Simulation summary

crystal, space group, system, theory, remark, result
Ba4CaTe5, R-3m, -, r²SCAN, -, volume per atom 41.6 Å³ per atom
MgInAlS4, I-4, -, r²SCAN, -, heat of formation -1.23 eV per atom
HfGe5N8, F-43m, -, PBEsol+SOC, doubtful: it includes the strain energy of another functional's geometry, heat of formation -0.30 eV per atom
SrMgS2O8, R-3, -, MACE-MPA-0 (machine-learned potential), -, elastic stiffness constant C44 32.49 GPa; ν_VRH 0.219; longitudinal acoustic velocity (polycrystalline average) 5.409 km s⁻¹; vt (polycrystal) 3.245 km s⁻¹; Debye temperature ΘD from the average sound velocity 463.2 K
MgNiO2, I41/amd, "+2% biaxial strain in the (001) plane, other dimensions held", OFR2, not the ground state, max. atomic spin moment ms 1.621 μB
Mg5ZnS2Te4, P3m1, -, PET-OMAD-S (machine-learned potential), -, lowest optical-branch frequency at the BZ center (negative for an imaginary mode) 22.34 1/cm
Na2ZnSiTe4, I-4, -, LDA, -, calculated Eg (direct) 1.658 eV
monoclinic aluminium niobate, C2/m, -, GGA-PBEsol, without LO-TO splitting, maximum zone-center phonon frequency (no LO-TO splitting) 921 1/cm
Hg7S5SeTe, R3m, -, GGA-PBEsol, doubtful, electronic density of states near the Fermi level (within about 0.4 eV) 0.362 states/eV per atom
Ba4Co2Ag2CN, I4/mmm, -, HSE06, -, heat of formation 0.01 eV per atom
FrNa4Br5, Immm, -, PET-MAD-S 1.6 (machine-learned potential), -, lowest optical-branch frequency at the BZ center (negative for an imaginary mode) -53.55 1/cm
V10NiPt, P-1, -, GAM, -, calculated band gap 0.00 eV
Be2TeO, Cmmm, -, TM, -, median energy of optical excitations 5.620 eV
SnSi7, I-42m, at 2 GPa, r²SCAN, -, lattice parameter along the a axis 5.537 Å; cell parameter along the c axis 11.05 Å; density 3.091 g cm⁻³; average nearest-neighbour interatomic distance 2.365 Å; d_min(Sn–first shell) 2.543 Å; distance from tin to the furthest atom in its first coordination sphere 2.543 Å
InGaAsP, P-4m2, -1.5% uniaxial strain parallel to [001], r²SCAN, without LO-TO splitting, maximum zone-center phonon frequency (no LO-TO splitting) 347 1/cm
trimanganese silicide, Fm-3m, -1.2% uniaxial strain parallel to [001], r²SCAN, doubtful; without LO-TO splitting, maximum zone-center phonon frequency (no LO-TO splitting) 383 1/cm